LAK on r²SCAN geometries gives an O atom (bonded to 1 In and 3 Ga at 1.90 to 2.42 Å) in underdense amorphous InGaZnO4 of density 4.75 g/cm³ (defect-free, quenched sample 7) (remark: such values missed their lab check; a learned potential made the glass) a ¹⁷O NMR quadrupolar coupling parameter C_Q of 3.19 MHz.